{"formula": "HgZn5S5Se", "sg": "P3m1", "case": "-0.8% uniaxial strain along [0001]", "xc": "PBEsol", "median optical transition energy [eV]": 5.604, "strain energy [meV atom⁻¹]": 0.553, "tension-positive uniaxial stress [GPa]": -0.913}
{"formula": "TiPtO4", "sg": "Imm2", "xc": "r²SCAN+D3(BJ)", "median optical transition energy [eV]": 4.862}
{"formula": "Ag4C4N4Te3S", "sg": "Pm", "xc": "r²SCAN", "median optical transition energy [eV]": 5.603}
{"formula": "BaZn2As2", "sg": "P-3m1", "case": "-1% biaxial strain in the (0001) plane", "xc": "PBEsol", "median optical transition energy [eV]": 2.903, "strain energy [meV atom⁻¹]": 2.026, "mean in-plane stress (negative in compression) [GPa]": -1.270}